r²SCAN gives monoclinic FeAg2CuO4 in P2/m (strained +4.5% in shear between [010] and [001]) a net moment of 0.36 μB per atom.